DFT (PBEsol) gives a neutral Cu interstitial in 4H-Ge in P63/mmc (32-atom cell, from the pure elements) a formation energy of 1.52 eV. r2SCAN+D3(BJ) gives a N_P× center (site 2 of 3) in AlB5N3P3 in Cm (36-atom simulation cell, with respect to the elemental phases) (remark: doubtful: it includes the strain energy of another functional's geometry) a formation energy of -0.82 eV. DFT (PBE) predicts that a v_W× center (14-fold site) in intermetallic Nb2W3 in Fmmm (35-atom host supercell, Nb-rich regime) has a formation energy of 3.91 eV. PBE+D3(BJ) gives a neutral Sb-on-Li antisite in LiSbBr4 in R-3m (24-atom cell, from the pure elements) a formation energy of 0.82 eV. DFT (PBE) gives a v_Rb× center in Rb3As5O9 in P31m (34-atom simulation cell, with respect to the elemental phases) (remark: doubtful: it includes the strain energy of another functional's geometry) a formation energy of 4.00 eV. DFT (PBEsol) gives a neutral Os vacancy in FeSi-type OsSi in P213 (32-atom cell, Si-rich) a formation energy of -0.12 eV. PBE+D3(BJ) gives a neutral Se vacancy (site 1 of 4) in WMoS2Se2 in P3m1 (36-atom cell, from the pure elements) a formation energy of 2.87 eV. DFT-LDA gives a neutral Hf-on-Mo antisite in HfMoCN in P3m1 (36-atom cell, from the pure elements) (remark: doubtful: it includes the strain energy of another functional's geometry) a formation energy of -0.39 eV. DFT (PBE) gives a v_Pd× center in ThCr2Si2-type Pd2LaAs2 (25-atom simulation cell, with respect to the elemental phases) a formation energy of 0.53 eV. DFT (PBE) gives a v_Zr× center (next to 5 C and 1 N) in Zr2CN in P4/mmm (48-atom simulation cell, with respect to the elemental phases) a formation energy of 7.07 eV. r2SCAN+rVV10 predicts that a v_Si× center (site 1 of 3) in ordered Ge0.75Si0.25 in P3m1 (36-atom host supercell, Si-rich regime) (remark: doubtful: it includes the strain energy of another functional's geometry) has a formation energy of 3.17 eV. PW91 predicts that a H_i× center in 2H delafossite AlAgO2 (32-atom simulation cell, with respect to the elemental phases) (remark: doubtful: it includes the strain energy of another functional's geometry) has a formation energy of 1.52 eV. DFT (PBE) predicts that a Cu_S× center in famatinite Cu3SbS4 (32-atom simulation cell, with respect to the elemental phases) has a formation energy of 1.61 eV. PET-OMat-S (machine-learned potential) gives an In_Ga× center (site 2 of 2) in indium gallium nitride In2GaN3 in P3m1 (36-atom simulation cell, with respect to the elemental phases) a formation energy of 0.63 eV. rev-vdW-DF2 predicts that a Mo_Se× center (next to 1 Nb and 2 W) in niobium tungsten molybdenum selenide NbW2MoSe8 in Pmm2 (24-atom simulation cell, with respect to the elemental phases) has a formation energy of 3.67 eV. DFT (PBEsol) predicts that a v_Mg× center (site 1 of 2) in magnesium zinc oxide MgZn2O3 in R3 (24-atom simulation cell, with respect to the elemental phases) has a formation energy of 8.22 eV. DFT-LDA predicts that a neutral Re vacancy in TaRe in Cmmm (32-atom cell, Re-rich) has a formation energy of 3.16 eV. DFT (PBEsol) gives a v_Ge× center (site 3 of 7) in lead germanide PbGe7 in P3m1 (32-atom host supercell, Pb-rich regime) a formation energy of 0.20 eV. rev-vdW-DF2 predicts that a v_Te× center (site 3 of 4) in ordered Mo0.5W0.5Te2 in P-1 (24-atom simulation cell, with respect to the elemental phases) (remark: doubtful: it includes the strain energy of another functional's geometry) has a formation energy of 3.20 eV. DFT (PBEsol) predicts that a Mo_Ti× center in titanium molybdenum nitride TiMoN2 in P-3m1 (36-atom simulation cell, with respect to the elemental phases) has a formation energy of 1.77 eV. DFT (PBE) gives an O_i× center in lead tungsten oxide PbWO4 in C2/c (24-atom simulation cell, with respect to the elemental phases) (remark: doubtful: it includes the strain energy of another functional's geometry) a formation energy of 2.32 eV. r2SCAN meta-GGA gives a N_i× center in hafnium titanium nitride HfTiN in Pmn21 (24-atom simulation cell, with respect to the elemental phases) (remark: doubtful: it includes the strain energy of another functional's geometry) a formation energy of -3.10 eV. DFT (PBE) predicts that a v_Al× center in zirconium tantalum aluminum carbide ZrTaAlC in P-3m1 (32-atom simulation cell, with respect to the elemental phases) (remark: doubtful) has a formation energy of 2.91 eV. PET-OMat-S (machine-learned potential) predicts that a v_In× center in indium gallium aluminum nitride InGaAl2N4 in P-42m (32-atom simulation cell, with respect to the elemental phases) has a formation energy of 5.64 eV.